DFT results

Ni<sub>4</sub>CaGe<sub>6</sub> (I-42m), (001) slab, 8.7 Å thick film / SevenNet-l3i5 (machine-learned potential) / surface energy σ 0.46 J/m2
NiHfAs2 (Pnma) / optB88-vdW / electronic density of states near the Fermi level (within about 0.4 eV) 0.489 states/eV per atom
TlCaSbCl<sub>6</sub> (P312), neutral interstitial krypton, 27-atom supercell, referenced to the pure elements / MACE-MPA-0 (machine-learned potential) / defect formation energy 1.00 eV
CuYSTe (P2<sub>1</sub>/c) / GGA-PBEsol / polycrystalline transverse sound velocity 2.366 km/s / θ<sub>D</sub>^el 286.1 K